DFT results

When a near-interface Ga dangling bond with three N back-bonds at Al2O3/Al0.25Ga0.75N(0001) (0.9 Å into the Al0.25Ga0.75N from interface 1, the Ga face, (0001), of Al0.25Ga0.75N against Al2O3, total charge 0, reaction: Ga• + HF → Ga-F + H) is calculated with HISS (remark: one path at one site in one model; not checked against measurements), the reaction energy from isolated reactants to isolated products is 0.27 eV.
When Si dangling bond with two Si and one O back bonds near the Si(001)/Al2O3 interface (0.6 Å into the Si from interface 1, the upper (001) face of Si against Al2O3, total charge 0, reaction: Si• + H2 → Si-H + H) is calculated with HISS (remark: one path at one site in one model; may include a change elsewhere in the stack; the same calculation in HSE06 missed its lab check), the reaction energy from isolated reactants to isolated products is 1.00 eV.